Simulation summary

Σ3 (112)[1-10] symmetric tilt CSL boundary in CsCl-type RhAl with Al substituted by Ag, one solute atom per 0.87 nm² by r²SCAN (remark: not checked against measurements) → ΔE_seg for the lowest-energy segregation site, bulk RhAl substitutional reference (negative = attractive) -0.42 eV